DFT results

formula & case & functional & remark & ¹⁷O quadrupole coupling constant (C_Q) [MHz] & EFG asymmetry parameter η \\
\hline
amorphous InGaZnO4 & O atom (of a hydroxyl; neighbours Zn at 1.94 Å (which has 4 O), In at 2.14 Å (6 O), Zn at 2.14 Å (5 O); H at 0.986 Å; 0.99 Å from the defect) at interstitial H (charge +1; as a hydroxyl; nearest metals In at 2.4 Å, Zn at 2.5 Å, Zn at 2.6 Å, In at 2.6 Å and Ga at 2.7 Å) & LAK on r²SCAN geometries & such values missed their lab check; a learned potential made the glass & -5.05 & 0.70 \\